First-principles data

Calculations on ordered In0.75Al0.25P (space group I2_12_12_1, no. 24) with PET-OMat-S (machine-learned potential) yield a formation energy of -0.3 eV/atom. Calculations on Bi2FeAlO6 (space group R3) with SCAN (remark: doubtful: it includes the strain energy of another functional's geometry) yield a formation energy of -1.8 eV/atom. Calculations on SnZrO4 (space group P2_1, no. 4) with DFT-PBE yield a formation energy of -2.2 eV/atom. Calculations on ReSnS2Te2 (space group Pmn2_1, no. 31) with PET-OMAD-S (machine-learned potential) (remark: doubtful: it includes the strain energy of another functional's geometry) yield a formation energy of -0.1 eV/atom. Calculations on LaSnAlTiO6 (space group F-43m) with DFT (LDA) yield a formation energy of -3.1 eV/atom. With PBE+D3(BJ), we obtain for ordered Hf0.25Zr0.25Ti0.5S2 (space group P3m1, no. 156) a formation energy of -1.5 eV/atom. With revPBE, we obtain for ordered AgTa0.5Nb0.5O3 (space group C2, no. 5) (remark: doubtful: it includes the strain energy of another functional's geometry) a formation energy of -1.8 eV/atom. With DFT (LDA), we obtain for VTaSi4 (space group P6_222, no. 180) a formation energy of -0.5 eV/atom. Calculations on alpha-PtTi with DFT (r2SCAN) (remark: doubtful: it includes the strain energy of another functional's geometry) yield a formation energy of -1.0 eV/atom. Calculations on 3C-carborundum with PW91 (remark: doubtful: it includes the strain energy of another functional's geometry) yield a formation energy of -0.3 eV/atom. In experiments on it, the formation enthalpy is -65.3 kJ/mol (β, cubic, 298 K). Calculations on HfZr2N3 (space group I4/mmm) with MACE-MPA-0 (machine-learned potential) yield a formation energy of -1.8 eV/atom. With DFT-PBE, we obtain for Ti2ZrPb3O9 (space group P4/mmm, no. 123) a formation energy of -2.3 eV/atom.